Formula; Case; Functional; Remark; E(0/-2) − Ev, 1L-WSe2 [eV]; E(-1/-2) − Ev, 1L-WSe2 [eV]
W_Hf defect near the amorphous HfO2/1L WSe2 interface; interface 1, depth 1.8 Å into a-HfO2, 5 oxygen neighbors; r2SCAN+rVV10; "one site in one model; one charge is only metastable; includes a wider rearrangement of the stack; not converged with the cell's size; the same calculation in HSE06 missed its lab check"; 1.42; 1.52